Simulation summary

formula; symmetry; case; theory; result
WAg2; Immm; -; rev-vdW-DF2; "N(E) within ~0.2 eV of E_F 1.228 states/eV per atom; mean magnitude of the group velocity on the Fermi surface 2.866 10⁵ m/s"
Sr₂IrRuFe₂Ge₄; C222, No. 21; -; PBEsol; "N(E) within ~0.2 eV of E_F 0.798 states/eV per atom; spin polarisation in the vicinity of the Fermi level -56.40 %; largest atomic spin magnetic moment 1.314 μ_B"
TaNb₂Mo₃; Amm2, No. 38; -; r2SCAN; "N(E) within ~0.2 eV of E_F 0.631 states/eV per atom; orientationally averaged unscreened plasma frequency 7.377 eV; orientation-averaged ρλ product 7.201 10⁻¹⁶ Ω m²"
Ti₃Co₂Ir₃; P6̄2m, No. 189; uniaxial strain ε = -1.2% along [0001]; PBEsol; "N(E) within ~0.2 eV of E_F 0.962 states/eV per atom; energy difference ΔE with respect to the unstrained lattice 1.647 meV per atom; uniaxial stress (+ tensile, − compressive) -2.981 GPa"